Simulation summary

Formula	Space group	System	Method	Static εr	experiment
gamma-silicon nitride	-	-	r²SCAN+D4	11.9	Si3N4 (amorphous): static permittivity 7 (low-frequency)
palladium thiophosphate (Pd3P2S8)	P-3m1	-0.5% (0001) biaxial strain	PBE+D3(BJ)	8.2	-